Calculated properties

We ran DFT (r2SCAN) on Ca7Cu3 (space group #186) and found that its field gradient Vzz (Cu) is 2.34 ×10²¹ V/m², its field gradient's asymmetry (Cu) is 0.40, its quadrupole coupling size (Cu) is 12.4 MHz and its highest NQR line (Cu) is 6.37 MHz. When Au4Sn2BiSb (space group #139) is calculated with hybrid DFT (HSE06), the calculated band gap with spin-orbit coupling is 0.00 eV. When IrPdPt (space group #12) is calculated with DFT (r2SCAN), the plasma frequency is 5.44 eV, the rms Fermi velocity is 3.82 ×10⁵ m/s, the resistivity times mean free path is 7.09 ×10⁻¹⁶ Ω m², the lowest plasma frequency is 4.33 eV, the highest plasma frequency is 6.36 eV and the resistivity times mean free path along best axis is 5.53 ×10⁻¹⁶ Ω m². We ran DFT (r2SCAN) on LuNiSn4 (space group #65) and found that its nearest neighbours (Ni–Sn) is 2.64 Å, its nearest neighbours (Sn–Sn) is 2.97 Å and its nearest neighbours (Lu–Sn) is 3.16 Å.